A nanosheet of BiRhBr6 (C2) (2 monolayers) was studied in TM, where its electron effective mass equals 5.34 m_e.

A neutral Ru antisite on the Zn site in RuCu3Zn4 (P4/mmm) (supercell of 32 atoms) was studied in LDA, where its density of states within about 0.4 eV of the Fermi level equals 0.425 states/eV per atom.

Within SevenNet-l3i5 (machine-learned potential), Sc4RuPd2Zn (C2/m) is found to have a volume of 17.9 Å³/atom.

Within HSE06, S at the I position (next to 3 K, 2 Na and 1 Tl) in K2NaTlI4 (P2/m) (1 of 16 replaced) is found to have a lattice constant a of 8.509 Å, a lattice constant b of 4.890 Å, a lattice constant c of 8.519 Å, a mean distance from the doped site to its 6 nearest neighbours of 3.147 Å and a change in volume per atom of -2.379 %.